Q: What does r²SCAN+rVV10 give for Sr5Cr5O14 in #166?
A: The magnetic moment per atom is 0.00 μB per atom.

Task: estimate the r²SCAN result for Cs12Pb11SiBr24Cl12 in #1.
Answer: magnetic moment per atom 0.00 μB per atom

Task: estimate the r²SCAN result for ScZr3B in #221.
Answer: magnetic moment per atom 0.00 μB per atom

Task: estimate the r²SCAN+rVV10 result for wittichenite (BiCu3S3).
Answer: magnetic moment per atom 0.00 μB per atom

Q: What does HSE06 give for MgBeSn2P4 in I-4?
A: The magnetic moment per atom is 0.00 μB per atom.

Q: What does r²SCAN give for Co3Pd4 in #139?
A: The magnetic moment per atom is 1.05 μB per atom.

Task: estimate the r²SCAN result for Na2Ti3O7 in #11.
Answer: magnetic moment per atom 0.00 μB per atom

Q: What does r²SCAN+rVV10 give for AuInSe2 in I-42m?
A: The magnetic moment per atom is 0.00 μB per atom.

Q: What does r²SCAN give for Lu2Rh9B6 in #191?
A: The magnetic moment per atom is 0.00 μB per atom.

Task: estimate the r²SCAN result for YCoNi4 in Cmmm.
Answer: magnetic moment per atom 0.55 μB per atom

Task: estimate the HSE06 result for La7ScTa8O8N16 in #1.
Answer: magnetic moment per atom 0.00 μB per atom

Q: What does r²SCAN+rVV10 give for Ta2WTe6 in #12?
A: The magnetic moment per atom is 0.00 μB per atom.